Simulation summary

[HSE06] monoclinic ZrO2 [P2_1/c], Ni incorporated on the Zr sublattice (Ni(Zr)), charge +2, spin 1, about C1 symmetry, nucleus: O with 1 Ni at 1.86 Å and 2 Zr at 2.11 to 2.17 Å, 2.59 Å from the atom with the most spin (remark: a lower, rearranged state exists): site-projected net spin of p character (PAW sphere) = 0.026 electrons